Calculated properties

According to LC-ωPBE-D3(BJ)/SMD//B3LYP-D4, the cleavage of the In–N bond by aqueous F⁻ in the InF2(H2O)-NHIn(OH)2(H2O) cluster model of InN (with 3 extra explicit water molecules and 1 M etchant, route where the new group first attaches to the metal) (remark: this method missed its lab check; the change with temperature is unreliable; the metal has fewer neighbors than in many solids, so may react far more easily than its film; the metal may hold too few waters; ωB97M-V's barriers on metals are below measured ones; forms with a further bridge, which can be much lower, were left out) has a base-10 logarithm of the per-bond Eyring rate in s⁻¹ at 80 °C and an etchant concentration of 1 mol L⁻¹ of 1.0.